Pt3S3Te2Se, nanosheet by PBE (remark: doubtful) -> ionization potential 4.98 eV
GeSi2(100) surface (space group Imm2), 7.8 Å thick hydrogen-passivated film by r²SCAN -> ionization potential 4.77 eV
Bi3SbTe6, nanosheet by PBE -> ionization potential 5.28 eV
W2Se3S (space group Cm), nanosheet, 1L nanosheet by RPBE (remark: doubtful) -> ionization potential 5.19 eV
BiNbS2Se2 (space group Pm), nanosheet, 1L nanosheet by PBE+D3(BJ) -> ionization potential 5.53 eV
GeSb2Se4, neutral Se antisite on the Ge site in a sheet, 28-atom host supercell by PBE (remark: doubtful) -> ionization potential 4.69 eV
Ca2OsH6 (space group Fm-3m), (111) surface, 16.5 Å film by PBEsol -> ionization potential 3.90 eV
CaV2O6 (calcium metavanadate) (space group C2/m), (110) facet, 10.4 Å thick film by r²SCAN -> ionization potential 7.64 eV
Ge2STe(010) surface (space group Cm), 6.0 Å thick film by HSE03 -> ionization potential 5.26 eV
stishovite (silicon dioxide), (100) facet, 12.6 Å thick film by HSE06@PBE -> ionization potential 9.96 eV [measured: SiO2 (amorphous): ionisation energy 9.4 eV]
NaLiH4N2(010) surface (space group Fdd2), 10.5 Å thick film by PBEsol -> ionization potential 3.98 eV
InGaAlP3(010) surface (space group Imm2), 7.9 Å thick film by r²SCAN -> ionization potential 5.60 eV
MgZn2O3 (space group Imm2), (010) surface, 9.7 Å film by PBEsol -> ionization potential 6.20 eV
Zn4S3Se(010) surface (space group Cm), 3.9 Å thick film by r2SCAN+rVV10 -> ionization potential 6.32 eV
GeSi5(11-20) surface (space group P3m1), 5.9 Å thick hydrogen-passivated film by HSE06@PBE -> ionization potential 5.24 eV
CdZnSeTe(11-20) surface (space group R3m), 4.3 Å thick film by PBEsol -> ionization potential 5.56 eV